Simulation summary

Crystal & Case & Method & Spontaneous polarization P$_{s}$ (half the switched charge along c) [μC cm⁻²] \\
\hline
wurtzite GaN & (0001) film at -1% biaxial strain, uniform polarization reversal through the layered hexagonal structure & r²SCAN & 137.6 \\
wurtzite GaN with Sc on 8.33% of the cation sites & (0001) film at +3% biaxial strain, one quasi-random Ga44Sc4N48 cell, uniform polarization reversal through the layered hexagonal structure & LDA & 120.6 \\